r²SCAN+rVV10 predicts that K3Al12O4N10 in P-42m, tetragonal has a magnetic moment of 0.00 μB/atom.
r2SCAN predicts that Ca2Cu9Ti8Ru4O36 in Immm (remark: the magnetic order is undecided) has a magnetic moment of 0.12 μB/atom.